Simulation summary

crystal; symmetry; functional; remark; m_e* [mₑ]
Pb2CaSnTe4; P2/m; AM05; doubtful; 0.12
InAl2P2As; I-4m2; LDA; doubtful; 0.33
AgZnAsO4; I-4; mBJ; -; 0.48
TiMnSn2O8; Immm; PBEsol; -; 0.42
Pt3SO5; R3; HSE06+D3(BJ); -; 0.94
InSeO3F; P2_1/m; r2SCAN+D3(BJ)-ATM; -; 0.59
Sc3In2GaN6; P3m1; PBEsol; -; 0.21
ordered Na2AgBr2.5Cl0.5; Cmmm; r2SCAN; -; 0.34
ordered Ga0.5Al0.5Te; Pnma; TASK; -; 0.44
RbCdClBr2; P21/m; r2SCAN; -; 0.41
CaMg5P4; P-3m1; r2SCAN+SOC; -; 0.46
AgAlSe2O8; C2/m; HSE06; -; 0.45